Calculated properties

Compound & Space group & System & Functional & Remark & Formation energy E$_f$ [eV] \\
\hline
stannite Cu$_2$HgGeS$_4$ & I$\bar{4}$2m & neutral Ge$_\text{Hg}$ center, under +1.5% of biaxial strain in the (001) plane, 32-atom cell, from the pure elements & MACE-MPA-0+D3(BJ) (machine-learned potential) & - & 0.44 \\
BiSbSeTe$_2$ & R3m & neutral V$_\text{Te}$ center (next to 3 Bi), 35-atom cell, from the pure elements & PET-MAD-S 1.6+D3(BJ) (machine-learned potential) & - & 1.77 \\
CsMn2P2 & I4/mmm & neutral Mn vacancy, 25-atom cell, from the pure elements & PET-OMat-S (machine-learned potential) & - & 1.57 \\
Al3InP4 & P-43m & neutral P interstitial, 32-atom cell, from the pure elements & DFT (r2SCAN) & doubtful: it includes the strain energy of another functional's geometry & 3.75 \\
Hg$_2$ZnTe$_3$ & C2 & neutral O$_\text{i}$ center, 24-atom cell, from the pure elements & r²SCAN+rVV10 & doubtful: it includes the strain energy of another functional's geometry & -1.11 \\
HfTaC$_2$ & R$\bar{3}$m & neutral V$_\text{C}$ center, 28-atom cell, from the pure elements & PET-OMAD-S (machine-learned potential) & - & 1.36 \\
PdSeS & P2$_1$/c & neutral V$_\text{Se}$ center, 24-atom cell, from the pure elements & r²SCAN+rVV10 & doubtful: it includes the strain energy of another functional's geometry & 1.77 \\
ZrW$_2$ & Fd$\bar{3}$m & neutral V$_\text{Zr}$ center, 24-atom cell, W-rich & DFT-PBE & - & 5.82 \\
Cu$_2$OSe & P$\bar{4}$m2 & neutral Se$_\text{i}$ center, 32-atom cell, from the pure elements & PBE+D3(BJ) & doubtful: it includes the strain energy of another functional's geometry & 0.98 \\
TaMoSSe$_3$ & P3m1 & neutral V$_\text{Ta}$ center, 24-atom cell, from the pure elements & PBE+D3(BJ) & - & 3.83 \\
ZrSnSe$_4$ & C2/m & neutral V$_\text{Zr}$ center, 36-atom cell, from the pure elements & PET-MAD-S 1.6 (machine-learned potential) & doubtful: it includes the strain energy of another functional's geometry & 8.74 \\
ZrSiC$_2$ & R3m & neutral Si$_\text{i}$ center, 64-atom cell, from the pure elements & SevenNet-l3i5 (machine-learned potential) & - & -3.06 \\
HfZrO$_4$ (hafnium zirconate) & P$\bar{4}$m2 & neutral Cu$_\text{i}$ center, 24-atom cell, from the pure elements & PET-OMat-S (machine-learned potential) & - & 5.05 \\
Mg$_4$HfTiO$_8$ & P222$_1$ & neutral V$_\text{Mg}$ center (site 2 of 3), 28-atom cell, from the pure elements & DFT-PBEsol & doubtful: the cell isn't fully relaxed & 8.78 \\
TiHf$_2$C$_2$N & I4mm & neutral V$_\text{N}$ center, 30-atom cell, from the pure elements & DFT (r2SCAN) & doubtful & 3.90 \\
Heusler Ni$_2$TiAl & - & neutral V$_\text{Ti}$ center, 32-atom cell, from the pure elements & DFT-PBEsol & - & 2.86 \\